Computed values

With r²SCAN molecular dynamics, we obtain for the recoil ejection of HfF3 from the surface of fluorinated monoclinic HfO2(001), with 7.6 bridging F per nm², then modified (added HF: 0.9 per nm²) (E_kick = 11.89 eV away from the surface along its normal, on HfF3 as a whole incl. bridging ligands, single run, 4 Hf-O and 2 F-Hf anchoring bonds, Hf 1.74 Å below the topmost atom, 1.06 nm² cell, 0 K, fragment tracked as kicked atoms with attached ligands, dissociated ones removed) (remark: may be off, as the trajectory didn't conserve energy well) a surface-ward force on the departing fragment at 17.8 fs of 5.02 eV/Å, a surface-ward force on the departing fragment at 35.8 fs of 4.06 eV/Å, a surface-ward force on the departing fragment at 56.8 fs of 3.97 eV/Å, a surface-ward force on the departing fragment at 82.3 fs of 3.97 eV/Å, a surface-ward force on the departing fragment at 113.8 fs of 2.34 eV/Å and a surface-ward force on the departing fragment at 157.3 fs of 1.58 eV/Å.